DFT results

[r2SCAN] Ga3NiHf2 (space group Cm): mass that the first step takes up as Mg = 1.3 %